[LDA] La2Ni2In (P4/mbm), biaxial ε∥ = +1.2%, (100) plane: density of electronic states g(E) within roughly 0.2 eV on either side of the Fermi level = 0.668 states/eV per atom, E_strained − E_unstrained = 1.754 meV atom⁻¹, average in-plane stress (σxx + σyy)/2 (tensile > 0) = 1.041 GPa
[HSE06+D3(BJ)] rock-salt HgS (Fm-3m): formation energy from the elements = -0.15 eV atom⁻¹ [measured: HgS (P3121): formation enthalpy = -0.302 eV/atom (298 K, red form)]
[HSE06] AgPS (Pnma), at 1.5 GPa: computed energy gap = 0.89 eV
[PBEsol+DMFT] VSn (P6/mmm), under biaxial strain of +2% in the (10-10) plane, other dimensions fixed: largest lasting magnetic moment of any d shell in the paramagnetic regime = 0.589 Bohr magnetons, max. d-shell μ_inst = 2.023 Bohr magnetons, effective mass enhancement = 1.657